Simulation summary

GeSe, 2D form, +1.2% uniaxial strain along a shortest lattice vector / DFT-PBEsol / EA: 3.52 eV